BiLuBa2O6 (R-3) by r²SCAN -> heat of formation -2.7 eV per atom
BeSiAsP (I212121) by r²SCAN+rVV10 -> heat of formation -0.4 eV per atom